Cu6InBi (Pmm2) by PBE+SOC (remark: doubtful: it includes the strain energy of another functional's geometry) -> formation energy 0.13 eV/atom